{"compound": "C₁₀H₁₆O₄", "space_group": "P1̄", "method": "r2SCAN+rVV10 shifted to the HSE06 gap", "n(0)": 1.62, "optical dielectric constant": 2.61, "refractive index at 589 nm": 1.63, "long-wavelength refractive-index anisotropy": 0.021, "Δn(589 nm)": 0.022, "Abbe value": 77}